Calculated properties

activated complex for oxygen diffusion into the (10-10) face of ruthenium, O areal density 1.4 × 10¹⁴ cm⁻², lowest-energy subsurface site no deeper than 2.15 Å ↔ lowest-energy site at 2.15–4.3 Å depth
functional: rev-vdW-DF2
height of O above the clean surface's top atoms: -2.96 Å
distance from O to the nearest Ru: 1.88 Å
Bader charge of O: -0.92 e

subsurface interstitial O under the Al-terminated γ-TiAl(110) surface, indices of the four-atom cell, 1.5 O atoms/nm², most stable site up to 2.15 Å deep
functional: rev-vdW-DF2
height of O above the clean surface's top atoms: -2.70 Å
distance from O to the nearest Al: 1.87 Å
distance from O to the nearest Ti: 2.07 Å
Bader charge of O: -1.59 e

atomic O on the Si-terminated tetragonal MoSi2(112) surface, 1.2 O atoms/nm², most stable site
functional: rev-vdW-DF2
height of O above the clean surface's top atoms: 0.82 Å
distance from O to the nearest Si: 1.72 Å
Bader charge of O: -1.58 e

O in place of one N atom 2.1 Å below the TiN(100) surface
functional: rev-vdW-DF2
remark: run without spin, though it may be magnetic
height of O above the clean surface's top atoms: -2.15 Å
displacement of O from the lattice site: 0.01 Å
distance from O to the nearest Ti: 2.00 Å
Bader charge of O: -1.38 e
largest displacement of a host atom: 0.11 Å

atomic O on the Cu(111) surface, the most weakly bound atom of an adsorbed layer of 5.9 O atoms/nm² (3 per cell), with the others left on the surface, most stable site
functional: rev-vdW-DF2
height of O above the clean surface's top atoms: 1.29 Å
distance from O to the nearest Cu: 1.82 Å
distance from O to the nearest other O of the layer: 3.61 Å
Bader charge of O: -0.92 e

O_Al defect 2.2 Å beneath the Al/Ir-terminated (110) surface of IrAl, O does not stay on-site when relaxed
functional: rev-vdW-DF2
remark: metastable, as the impurity lies over 1 eV lower away from the site
height of O above the clean surface's top atoms: -1.85 Å
displacement of O from the lattice site: 1.47 Å
distance from O to the nearest Al: 1.83 Å
distance from O to the nearest Ir: 1.98 Å
Bader charge of O: -1.05 e
largest displacement of a host atom: 0.39 Å

O_Al defect in the topmost plane of the Al-terminated (110) surface of Al3Ta, O does not stay on-site when relaxed
functional: rev-vdW-DF2
height of O above the clean surface's top atoms: 0.57 Å
displacement of O from the lattice site: 1.95 Å
distance from O to the nearest Al: 1.78 Å
distance from O to the nearest Ta: 1.92 Å
Bader charge of O: -1.30 e
largest displacement of a host atom: 0.24 Å

O in place of one Si atom 5.1 Å below the Si-terminated C49-TiSi2(021) surface, axes a < c < b, O relaxes off the site
functional: rev-vdW-DF2
remark: the real surface would probably be partly covered by its own adatoms
height of O above the clean surface's top atoms: -4.35 Å
displacement of O from the lattice site: 0.98 Å
distance from O to the nearest Si: 1.82 Å
distance from O to the nearest Ti: 2.05 Å
Bader charge of O: -1.55 e
largest displacement of a host atom: 0.28 Å

O substituting for one Mo atom at a depth of 4.1 Å in Si-terminated Mo3Si(110), O does not stay on-site when relaxed
functional: rev-vdW-DF2
height of O above the clean surface's top atoms: -4.06 Å
displacement of O from the lattice site: 1.33 Å
distance from O to the nearest Si: 1.77 Å
distance from O to the nearest Mo: 2.14 Å
Bader charge of O: -1.36 e
largest displacement of a host atom: 0.26 Å

substitutional O at a top-layer Al site of the Al-terminated θ-CuAl2(001) surface, O does not stay on-site when relaxed
functional: rev-vdW-DF2
remark: metastable, as the impurity lies lower away from the site
height of O above the clean surface's top atoms: -1.44 Å
displacement of O from the lattice site: 1.88 Å
distance from O to the nearest Al: 1.80 Å
Bader charge of O: -1.75 e
largest displacement of a host atom: 0.23 Å

O_Ni defect 0.3 Å beneath the Ni/Si-terminated (111) surface of NiSi, O relaxes to an off-site position, axes chosen so that b < a < c
functional: rev-vdW-DF2
height of O above the clean surface's top atoms: 0.97 Å
displacement of O from the lattice site: 1.75 Å
distance from O to the nearest Si: 1.68 Å
Bader charge of O: -1.57 e
largest displacement of a host atom: 0.66 Å

subsurface O interstitial at the Si-terminated TaSi2(10-12) surface, 1.0 × 10¹⁴ O atoms/cm², most stable position in the 2.15–4.3 Å depth range
functional: rev-vdW-DF2
height of O above the clean surface's top atoms: -3.06 Å
distance from O to the nearest Si: 1.70 Å
distance from O to the nearest Ta: 2.02 Å
Bader charge of O: -1.44 e